DFT results

compound  symmetry  case  method  remark  result
InGa₆N₃As₄  R3m  -  GGA-PBEsol  -  density of states within about 0.4 eV of the Fermi level 0.087 states/eV per atom
Ba₃CaTi₄O₁₀  I4/mmm  -  HISS  -  density of states within about 0.4 eV of the Fermi level 0.129 states/eV per atom; largest spin moment on one atom 0.201 μB
MgNi₂Te₃  P6₃22  biaxial ε∥ = -0.8%, (0001) plane  GGA-PBEsol  -  density of states within about 0.4 eV of the Fermi level 0.584 states/eV per atom; energy relative to the unstrained cell 0.999 meV/atom; mean in-plane stress, positive in tension -0.935 GPa
La₂RhPdB₂N₂  C222  -  GGA-PBEsol  doubtful: it relaxed to a cell whose proportions differ from the given one's by over 8%  density of states within about 0.4 eV of the Fermi level 0.307 states/eV per atom; energy relative to the P-4m2 order -4.518 meV/atom
Cu₂As₂SeS  Pc  -  rev-vdW-DF2  -  density of states within about 0.4 eV of the Fermi level 0.451 states/eV per atom
HfTiTe₄  P2/c  -  r2SCAN+rVV10  -  density of states within about 0.4 eV of the Fermi level 0.385 states/eV per atom
Cd₄Ag₄Bi₃Sb  I4mm  -  optB86b-vdW  -  density of states within about 0.4 eV of the Fermi level 0.338 states/eV per atom
In₄SiS₃  Cmmm  -  GGA-PBEsol  -  density of states within about 0.4 eV of the Fermi level 0.294 states/eV per atom; energy relative to the I4/mmm order 27.16 meV/atom
C₁₀H₄Bi₂S₂  P2₁/c  +2% (001) biaxial strain, out-of-plane dimension fixed  r2SCAN+D3(BJ)+SOC  -  density of states within about 0.4 eV of the Fermi level 0.098 states/eV per atom
MnCo₃Al₂  P-3m1  under uniaxial strain of +3% in the [0001] direction, other dimensions fixed  GGA-PBEsol  -  density of states within about 0.4 eV of the Fermi level 0.648 states/eV per atom; spin polarisation near the Fermi level 50.31 %; largest spin moment on one atom 2.738 μB; uniaxial stress, positive in tension 10.75 GPa
AuZn₅  P2₁/m  biaxial ε∥ = -0.75%, (010) plane  GGA-PBEsol  -  density of states within about 0.4 eV of the Fermi level 0.265 states/eV per atom; energy relative to the unstrained cell 0.774 meV/atom; mean in-plane stress, positive in tension -0.798 GPa
CsLiHgF₆  P-31c  -  r²SCAN  -  density of states within about 0.4 eV of the Fermi level 0.602 states/eV per atom; energy relative to the P312 order -0.068 meV/atom
VPb₂  Fddd  -  r²SCAN  -  density of states within about 0.4 eV of the Fermi level 0.733 states/eV per atom
Hf2MnPt9  P4/mmm  -  AM05  -  density of states within about 0.4 eV of the Fermi level 0.536 states/eV per atom; spin polarisation near the Fermi level 21.37 %; largest spin moment on one atom 3.880 μB
LaY3Ag4O4  I4mm  +1% biaxial strain in the (100) plane  AM05  -  density of states within about 0.4 eV of the Fermi level 0.248 states/eV per atom
Sb₂AsTe  C2/m  +3% shear, axes [010] and [100]  GGA-PBEsol  -  density of states within about 0.4 eV of the Fermi level 0.551 states/eV per atom; energy relative to the unstrained cell 1.884 meV/atom; shear stress 0.663 GPa
NbIrGe  P-42m  -  r²SCAN  -  density of states within about 0.4 eV of the Fermi level 0.223 states/eV per atom; shear modulus (Hill average) 71.13 GPa; Young's modulus (Hill average) 189.5 GPa; elastic constant C11 274.6 GPa; elastic constant C12 151.9 GPa; elastic constant C13 142.3 GPa
TaTiNbW₄Cr  R-3m  ordered R-3m structure with 0% unlike-atom pairs  HSE  -  density of states within about 0.4 eV of the Fermi level 0.646 states/eV per atom
Zr2TiCo3Cu6  Fmmm  -1.6% biaxial strain in the (001) plane  r²SCAN  -  density of states within about 0.4 eV of the Fermi level 0.379 states/eV per atom; energy relative to the unstrained cell 3.565 meV/atom; mean in-plane stress, positive in tension -2.668 GPa
AgIn₈Bi₂  C2/m  -3.6% (100) biaxial strain, out-of-plane dimension fixed  r²SCAN  -  density of states within about 0.4 eV of the Fermi level 0.417 states/eV per atom
Mg₅Ir₆Al  Immm  -  HSE  -  density of states within about 0.4 eV of the Fermi level 0.387 states/eV per atom
SrCaPt₆In₄  P6/mmm  -  WC  doubtful  density of states within about 0.4 eV of the Fermi level 0.270 states/eV per atom
Sc₃As₂Te  P6₃/mmc  -  WC  -  density of states within about 0.4 eV of the Fermi level 0.319 states/eV per atom
Sc3IrZn2  I4/mmm  I4/mmm order with 56% unlike pairs  r²SCAN  -  density of states within about 0.4 eV of the Fermi level 0.532 states/eV per atom; energy relative to the P4/mmm order -17.94 meV/atom
HfSn₃Se₈  P-3m1  in the unit cell of VSn₃Se₈  PBEsol+SOC  -  density of states within about 0.4 eV of the Fermi level 0.221 states/eV per atom
Ba₃HfZr₂P₆  C2/m  -  HISS  -  density of states within about 0.4 eV of the Fermi level 0.073 states/eV per atom
Sc₆Bi₄SeS  C2  -  WC  -  density of states within about 0.4 eV of the Fermi level 0.479 states/eV per atom
CaMg₂Hf₉P₃  P-3m1  -  v2-sregTM  -  density of states within about 0.4 eV of the Fermi level 0.646 states/eV per atom
Ta2Pt2Se5Te3  P3m1  -  OFR2  -  density of states within about 0.4 eV of the Fermi level 0.459 states/eV per atom
SnPb₉Si₂  P-4m2  -  EV93  -  density of states within about 0.4 eV of the Fermi level 0.247 states/eV per atom
VNiBi  P6₃/mmc  -  HISS  not the ground state  density of states within about 0.4 eV of the Fermi level 0.302 states/eV per atom; spin polarisation near the Fermi level 5.12 %; largest spin moment on one atom 2.610 μB
Pt₂Ag₅Au₅  Pmmm  uniaxially strained by +1% along [010]  r²SCAN  -  density of states within about 0.4 eV of the Fermi level 0.340 states/eV per atom; energy relative to the unstrained cell 0.336 meV/atom; uniaxial stress, positive in tension 0.731 GPa